compound  space group  method  result  measured
arsenopyrite-type RuSbS  -  DFT (r2SCAN)  crystallographic density D$_x$ 7.63 g/cm³; energy relative to the most stable decomposition products -40 meV/atom; E$_{coh}$ 4.47 eV per atom  density 7.76 g/cm³ (arsenopyrite type, 298 K, X-ray density)
triclinic CsTa₈Te₁₂  P1̄, No. 2  vdW-DF-cx  crystallographic density D$_x$ 7.15 g/cm³; energy relative to the most stable decomposition products 20 meV/atom; DOS at E$_F$ 0.38 per eV per atom  -